clean C54-TiSi$_2$(001), (dimethylamino)trimethylsilane adsorbed, 1.57 nm² surface unit cell | r2SCAN+rVV10 (remark: includes a rearrangement of the surface; the slab has a lower form) | shortest distance from the molecule's N to the surface's Ti: 2.43 angstrom | maximum Si-N bond strain in the molecule on adsorption: 5 % | Bader charge of the adsorbate: -0.08 e
bare (100) face of TiN, aniline adsorbed, 1.16 nm² surface unit cell | r2SCAN+rVV10 | shortest distance from the molecule's N to the surface's Ti: 2.37 angstrom | Bader charge of the adsorbate: -0.05 e